Calculated properties

At the PBEsol level, a thin film exposing the (110) face of NiAu₂Zn (about 8 Å thick, with Pd for the outermost Au) shows a vacuum work function of 4.84 eV. At the HSE06 level, a (101̄0)-oriented surface of Hf₂ZrMo₃N₆ (P6̄2m) (4.4 Å film) shows a vacuum work function of 3.89 eV. At the PBEsol level, a (100)-oriented surface of Hf₂Co₂Au (P4/mbm) (6.9 Å film) shows a vacuum work function of 3.78 eV. At the vdW-DF-cx level, the (110) surface of FeB-type TiSi (Pnma) (6.3 Å film) shows a vacuum work function of 3.89 eV. At the SG4 level, a sheet of CoPtSe4 (C2/m) (2 layers) shows a vacuum work function of 5.23 eV. At the optPBE-vdW level, a (001) film of La2Rh2Zn (about 12 Å thick (on the ordered crystal's own axes)) shows a vacuum work function of 3.73 eV. At the WC level, a (100)-oriented surface of AuCu₂NiSn₂ (C2/m) (6.5 Å film) shows a vacuum work function of 4.42 eV. According to PBEsol, a (110)-oriented surface of Zr₂Pt₂GaBi (I4̄2d) (6.7 Å film) has a vacuum work function of 4.05 eV. At the HSE06 level, a thin film exposing the (100) face of TiIrAl₂ (about 8 Å thick, with Ge for the outermost Al) shows a vacuum work function of 4.40 eV. According to vdW-DF2, a thin film exposing the (100) face of AgAl (about 9 Å thick ({110} on the underlying cubic axes), with In for the outermost Al) has a vacuum work function of 4.49 eV. At the PBEsol level, a (010)-oriented surface of niobium dioxide (P1̄) (8.6 Å film) shows a vacuum work function of 4.42 eV. According to r2SCAN+rVV10, a (010)-oriented surface of VNiGe (P2₁/m) (4.0 Å film) has a vacuum work function of 4.69 eV. According to PBEsol, a thin film exposing the (100) face of Mg₃Hf₂TiN₆ (about 13 Å thick (on the ordered crystal's own axes), with Mn for the outermost Mg) has a vacuum work function of 3.32 eV. At the PBEsol level, the (100) surface of Mg2ScCu (I4/mmm) (11.1 Å film) shows a vacuum work function of 3.54 eV. According to SG4, a (0001)-oriented surface of Ti₄Al₃ (P6₃/m) (9.0 Å film) has a vacuum work function of 4.28 eV. At the LDA level, a (101)-oriented surface of ZrNi₂Ge₃ (I4/mmm) (7.7 Å film) shows a vacuum work function of 4.78 eV. At the PBEsol level, a thin film exposing the (0001) face of Mg₃La (about 8 Å thick, with Ca for the outermost La) shows a vacuum work function of 3.40 eV. At the PBEsol level, a (112̄0)-oriented surface of Ti₄InSiC₂ (P6̄m2) (4.6 Å film) shows a vacuum work function of 3.64 eV. At the WC level, a (100)-oriented surface of CaFe₂SiP (I4mm) (7.7 Å film) shows a vacuum work function of 3.63 eV. According to BEEF-vdW, a (101̄0)-oriented surface of Zr₆GeSb₂ (P6̄2m) (6.5 Å film) has a vacuum work function of 3.90 eV. According to AM05, a thin film exposing the (0001) face of iron (about 8 Å thick, with Ag for the outermost Fe) has a vacuum work function of 4.80 eV. According to HSE06+D3(BJ), a 2D form of Ni₅SiSe₂ (I4/mmm) (3 layers) has a vacuum work function of 4.90 eV. At the HSE06 level, a (001)-oriented surface of Au₂Cu (I4/mmm) (5.5 Å film) (remark: doubtful) shows a vacuum work function of 4.77 eV. According to AM05, a thin film exposing the (100) face of BaAg₂GaGe (about 9 Å thick (on the ordered crystal's own axes), with Au for the outermost Ag) has a vacuum work function of 3.17 eV.